Simulation summary

- tungstia in #63, -3% uniaxial deformation along [100]: GGA-PBE strain energy 6.075 meV atom⁻¹, uniaxial normal stress (compression negative) -4.550 GPa
- Ni8GeSi7 in Pm, +4.5% uniaxial strain along [100]: GGA-PBEsol (remark: doubtful) strain energy 8.036 meV atom⁻¹